* reaction Ru(acac)3* → Ru(CH3C(O)CHC(CH2)O)(acac)2* + H* on Ru(0001) precovered with 12.6 Si per nm², 1.59 nm² cell, acac: acetylacetonate: harmonic transition-state theory on r2SCAN+rVV10//rev-vdW-DF2 (remark: the same calculation in rev-vdW-DF2 missed its lab check on clean surfaces' barriers; the layer has a lower arrangement that the search missed; the barrier may be far too high, as the path may not begin at the reactant's lowest pose; the surface itself rearranges; the layer rearranges into a lower form than its reference; the search may have missed a lower arrangement of the layer; only an estimate, as no saddle converged; may be too fast, as any rise to the separated fragments isn't counted) log10 of the reactive sticking probability at 300 °C -0.2
* the reaction Mo((CH3)3CN)2(N(CH3)2)2* → Mo((CH3)3CN)2(CH3NCH2)(N(CH3)2)* + H* on Mo(110) precovered with 11.4 Si per nm², 1.75 nm² cell: harmonic transition-state theory on RPBE//rev-vdW-DF2 (remark: the barrier may be too high, as the path starts above the reactants' lowest state; may be too fast, as any rise to the separated fragments isn't counted) log10 of the reactive sticking probability at 300 °C -29.8
* reaction Rh(cod)(Cp)* → Rh(cyclo[CH2CH2CHCHCH2CHCHCH])(Cp)* + H* on Rh(111) precovered with 5.7 NH per nm², 1.57 nm² cell, cod: 1,5-cyclooctadiene: harmonic transition-state theory on RPBE//rev-vdW-DF2 (remark: may be too fast, as any rise to the separated fragments isn't counted) log10 γ (reaction probability per gas-phase collision with the surface, no blocking by the layer, 300 °C) -23.0
* CH3CH(CH3)OH* → CH3C(CH3)OH* + H* on Ir(111) precovered with 11.6 F/nm², 1.03 nm² cell: harmonic transition-state theory on rev-vdW-DF2 (remark: this method missed its lab check on clean surfaces' barriers; the barrier may be too low, as DFT didn't follow the whole path; any barrier to entering the layer is left out; may be too fast, as any rise to the separated fragments isn't counted) log10 γ (reaction probability per gas-phase collision with the surface, no blocking by the layer, 300 °C) 0.0